First-principles data

When Zr2MnFe in P4/mmm is calculated with DFT-r2SCAN, the NN Zr–Fe separation is 2.85 angstrom and the NN Zr–Mn separation is 2.85 angstrom.